Relaxed structures from a DFT study of a free-standing (110) film of 3 cation layers cut from polar orthorhombic (Pca21) Hf0.5Zr0.5O2; polar axis c, Hf and Zr in alternate planes, bare

They can include metastable forms, forms that only their symmetry keeps from distorting, and reference structures, such as a clean host or a free molecule. Many lattices were held, and may come from another functional. Learned potentials proposed many of the starting structures, and made any amorphous part.

A film (3 Hf, 12 O and 3 Zr atoms), relaxed in r2SCAN+rVV10:
18
Lattice="5.0607 0 0 0 7.2744 0 0 0 18.8" pbc="T T F"
O 0.428 1.206 6.995
O 0.408 4.911 7.013
Zr 1.181 3.061 7.506
O 3.19 6.662 7.52
O 3.142 3.088 7.617
Hf 1.237 6.694 7.657
Hf 3.896 4.894 8.74
Zr 3.898 1.224 8.759
O 1.916 1.115 9.139
O 0.058 3.065 9.073
O 1.924 5.001 9.164
O 5.014 6.69 9.155
O 4.211 1.286 10.713
O 4.222 4.826 10.695
Hf 1.086 4.878 11.024
Zr 1.095 1.223 11.052
O 1.469 3.06 11.739
O 1.416 6.678 11.805
